Computed values

compound	symmetry	system	method	remark	result
hydroxylated monoclinic HfO$_{2}$($\bar{1}$11) surface (2.3 terminal OH/nm², 2.3 bridging OH/nm²)	-	C atom (bonded to 3 H and B; one of 2 alike) of intact adsorbed BMe3, coverage 0.76 per nm²	r2SCAN+rVV10	-	shortest bond length C-H 1.09 Å; longest bond length C-H 1.10 Å; bond length C-B 1.61 Å; height above the adsorbate-free surface's top heavy atom 2.4 Å
silicon	-	pair made of a Ni interstitial and substitutional S, charge +1, spin 1/2, about C1 symmetry, nucleus: Ni with 1 S at 2.22 Å and 5 Si at 2.28 to 2.57 Å, part of the defect and with the most spin	r2SCAN on HSE06 geometries	-	net spin on the atom (in its Voronoi cell) 0.190 electrons
yttrium-doped InP (F-43m) with a dopant concentration of 3.1×10²⁰ atoms/cm³ (1.56% of the indium replaced)	-	periodic array of neutral dopants, at the undoped r2SCAN+rVV10 lattice, no spin-orbit coupling	DFT-r2SCAN	the same calculation in HSE06 missed its lab check	theoretical change in the band gap on doping (between the host-like band edges) 0.056 eV
freestanding (101)-oriented ZrO$_{2}$ thin film 8 cation layers thick, cut from the ferroelectric orthorhombic Pca2_1 phase	-	polar axis c, with 3 × (O replaced by 2 F) on each face per 37 Å² cell	one-shot HSE06 on r2SCAN+rVV10 orbitals and geometries	not checked against measurements; includes the effect of the field from its faces' net charge; it may have no barrier to the lower form; only metastable	excess energy per surface area (mean of both faces, relative to the crystal and free HF and H2O at 0 K) -0.907 J/m²; energy relative to the bulk monoclinic (P21/c) phase and free HF and H2O at 0 K -200.2 meV per cation
fluorinated anatase TiO$_{2}$(001) with 4.7 terminal F per nm²	-	etch step *TiF + HF(g) → *TiF-F + H (on 1 O) (HF splitting its H-F bond), 1.28 nm² cell	ωB97M-V//r2SCAN+rVV10	not checked against measurements	adsorption energy before reaction (negative if bound) -0.54 eV; reaction energy (from the separated reactants to the product) -1.00 eV
Nb$_{2}$O$_{5}$ in non-crystalline form	-	one triplet O2 molecule, at one cell's bottleneck, in a ring of 6 Nb and 6 O atoms, centred 2.33 Å from the nearest atom of the undisturbed glass, closest contact O to O 2.57 Å, at the transition state	r2SCAN+rVV10	a learned potential made the glass; bonds of the glass change; the search can miss sites where the gas takes an electron or reacts	Bader charge of the molecule -0.05 e; share of the free molecule's spin that stays on it 0.98; bond length in the molecule 1.229 Å; largest displacement of an atom of the glass 0.74 Å; strain energy of the glass 0.23 eV
α-cristobalite SiO2(101) with 4.9 single silanols per nm²	-	band of the O-H stretch of hydrogen-bonded OH bonded to Si (the lower in wavenumber of 2 such; one mode per cell) at the reacting site after the step O-H* + Hf(OiPr)4 → O-Hf(OiPr)3* + iPrOH, 1.6 nm² cell	r2SCAN+rVV10	such values missed their lab check in r2SCAN+rVV10; the product may have lower forms; rough for a hydrogen-bonded group	anharmonic wavenumber (Morse estimate) 2949 cm-1
4H-SiC	P63mc	interstitial Rh, 4H polytype, charge +2, spin 1/2, about Cs symmetry, nucleus: Si with 4 C at 1.85 to 1.94 Å, 2.65 Å from the atom with the most spin	r2SCAN on HSE06 geometries	-	net spin on the atom (in its Voronoi cell) 0.006 electrons
amorphous In2O3	-	In atom (with a share of the trapped electrons; neighbours O at 2.12, 2.13, 2.19 and 2.38 Å; nearest metal In at 2.77 Å; 4.03 Å from the defect) at interstitial H (charge -1; as a hydroxyl; nearest metals In at 2.7 Å, In at 2.8 Å, In at 2.9 Å, In at 3.2 Å and In at 3.7 Å)	HSE06 on r2SCAN geometries	such values missed their lab check, which had only other elements; a learned potential made the glass; metals trap two of the electrons, and in HSE06 such forms are almost never as stable as charge +1	quadrupole coupling C_Q of ¹¹⁵In -322 MHz; field-gradient asymmetry η 0.20
a-In-Zn-O (cation ratio In:Zn = 5:1)	-	In atom (bonded to 6 O; 3.29 Å from the defect) at interstitial H (charge -1; as H on metal; nearest metals In at 1.9 Å, In at 2.0 Å, In at 2.8 Å, Zn at 3.0 Å and In at 3.2 Å)	DFT-r2SCAN	such values missed their lab check, which had only other elements; a learned potential made the glass; usually not the lowest form at this charge; includes a lasting rearrangement of the glass	quadrupole coupling C_Q of ¹¹⁵In -134 MHz; field-gradient asymmetry η 0.86
α-Al$_{2}$O$_{3}$ (0001) (hydroxylated, bridging OH: 15.3 nm⁻²)	-	N atom (in a molecule with no bond to the surface; bonded to H, C and Si; accepting an H bond from O) of intact adsorbed SiH2(NHtBu)2, coverage 0.73 per nm²	HSE06 ΔSCF on r2SCAN+rVV10 geometries	its lab check passed, but had no case like this	core-level N 1s binding energy (from the vacuum level of the adsorbate-free surface, calibrated to one measured line) 402.91 eV
bare Ru(0001) surface	-	band of the symmetric Si-C stretch of CH3 bonded to Ru and Si (one mode per cell) at the reacting site before the step SiMe3* → SiMe2* + Me* (earlier: SiMe3(NMe2) dissociates at its bond to NMe2), 1.0 nm² cell	DFT-PBEsol	not checked against measurements	infrared intensity (per cell, field normal to the surface) 0.8 km/mol
TaOBrI monolayer adopting the NbOI$_{2}$ structure, bridging Br and I alternating, metals dimerized across Br	-	relaxed from a polar start	DFT-r2SCAN	not checked against measurements; it has no polar well	theoretical band gap 1.13 eV
clean (0001) surface of hexagonal La$_{2}$O$_{3}$	-	F atom (in C4F3; bonded to C; F-C 1.36 Å; one of 2 alike) of reacted hexafluorobutadiene (split into 3 × F (on La) and C4F3 (on La and O)), coverage 0.83 per nm²	HSE06 ΔSCF on r2SCAN+rVV10 geometries	its lab check passed, but had no case like this; other products may be lower; a little less sure, as it converged slowly	core-level F 1s binding energy (from the vacuum level of the adsorbate-free surface, calibrated to one measured line) 691.50 eV
bare Ge(100) showing the p(2×2) buckled-dimer structure	-	reaction Ti(NMe2)4 → Ti(NMe2)3* + NMe2* (dissociative adsorption), 1.28 nm² cell	r2SCAN+rVV10	-	zero-point correction to the reaction energy (from the separated reactants to the product) 0.04 eV
β-Si3N4	P63/m	B on Si's site next to C on Si's site, net spin 1 μB at charge 0 and 0 μB at charge -1, in a metastable form at charge -1	DFT-r2SCAN	the pair isn't bound at some charges; from an extrapolated curve; such barriers missed their lab check, and real ones can be far lower	classical capture barrier from the configuration-coordinate curves (hole capture at charge -1) 0.04 eV; Marcus capture barrier (hole capture at charge -1) 0.02 eV